Calculated properties

| crystal | space group | case | theory | remark | result |
|---|---|---|---|---|---|
| Ti-doped 2H-MoSe$_2$ (P63/mmc) with 4.17% of Mo sites substituted (6.7×10²⁰ cm⁻³) | - | bulk layered phase, periodic dopants (q = 0), cell fixed to the undoped r2SCAN+rVV10 lattice | r2SCAN on r2SCAN+rVV10 geometries | the same calculation in HSE06 missed its lab check | rigid-band optical mass change on switching on spin-orbit coupling (undoped host at the same hole concentration) 1 % |
| In-Ga-O in the amorphous phase (In:Ga at. ratio 2:1) | - | O atom (bonded to 1 In and 2 Ga; 3.04 Å from the defect) at an O vacancy holding one H (charge +1; as H on metal; the missing O was bonded to 2 In and 1 Ga; nearest metals Ga at 2.0 Å, In at 2.1 Å, In at 2.2 Å, In at 3.4 Å and In at 3.6 Å) | r²SCAN | not checked against measurements; a learned potential made the glass; includes a lasting rearrangement of the glass; without the cell's charged background, about 0.2 eV higher per unit of positive charge; with the core hole its sign may differ | initial-state oxygen 1s core-electron binding energy minus its mean value in the film without defects 0.57 eV; initial-state O 1s core-level binding energy shift relative to the same atom in the defect-free structure 0.14 eV |
| α-Al$_2$O$_3$ | R$\bar{3}$c | substitutional Zr on the Al site paired with substitutional F on the O site, ground-state structure at each charge state q | r²SCAN | the supercell may bias an open shell's anisotropy; not checked against measurements | gradient of formation energy against tensile biaxial strain, (001) plane, charge -1, p-type limit (E$_F$ at VBM) -555 meV/%; minimum ∂E$_{form}$/∂ε over orientations, uniaxial tension along [100] with lateral relaxation, charge state -1, Fermi level at E$_v$ -238 meV/%; max ∂E$_{form}$/∂ε for [100] uniaxial stress, tension positive, maximum taken over orientations, charge state q = -1, ε$_F$ = VBM -127 meV/% |
| α-cristobalite SiO$_2$(101) with a single-silanol density of 4.9 nm⁻² | - | band of the Hf-O stretch of OH bonded to Hf and Zr (mixed with the skeletal bend at Zr bonded to three Cl and two O; one mode per cell) at the reacting site after the step Hf-O-H* + ZrCl4 → Hf-O-ZrCl3* + HCl (earlier: HfCl4 binds at O-H and loses Cl as HCl, then H2O replaces the grafted group's Cl with OH, releasing HCl (three times)), A$_{cell}$ = 1.6 nm² | GGA-PBEsol | the product may have lower forms | mean internuclear distance r of the bonds taking part in the stretch 2.067 Å |